First-principles data

Compound & System & Functional & Remark & Result \\
\hline
F at an interstitial site in amorphous Ga-Zn oxide (Ga:Zn = 2:1 at. ratio) & mean of the values at the individual sites & r2SCAN & a learned potential made the glass; not checked against measurements; a lower hop is often missed; one hop doesn't show how mobile it is & minimum single-hop activation energy for F migration, q = -1 0.70 eV \\
H at an interstitial site in amorphous In-Y oxide (In:Y = 5:1 at. ratio) & mean of the values at the individual sites & HSE06 & a learned potential made the glass; not checked against measurements; only 4 of 12 sites gave a value; a larger cell would probably lower r2SCAN's barrier at some sites & lowest E$_{b}$, metal-bound H → OH, single hop, charge -1 1.05 eV \\
V_O filled by one H in amorphous In-Si-O, In:Si = 5:1 & mean of the values at the individual sites & HSE06 & a learned potential made the glass; not checked against measurements; in r2SCAN it would probably ionise first at some sites & lowest E$_{b}$, metal-bound H → OH, single hop, charge +1 1.19 eV; lowest E$_{m}$ for one H jump from metal to metal, charge +1 1.36 eV \\
Cl at an interstitial site in amorphous Ga-Zn oxide (Ga:Zn = 5:1 at. ratio) & mean of the values at the individual sites & HISS & a learned potential made the glass; not checked against measurements; a lower hop is often missed; one hop doesn't show how mobile it is & minimum single-hop activation energy for Cl migration, q = -1 1.35 eV \\
substitutional Cl on the O site in amorphous In-Zn-O (In:Zn = 5:1) & mean of the values at the individual sites & r2SCAN & a learned potential made the glass; not checked against measurements; a lower hop is often missed; one hop doesn't show how mobile it is & minimum single-hop activation energy for Cl migration, q = +1 1.98 eV \\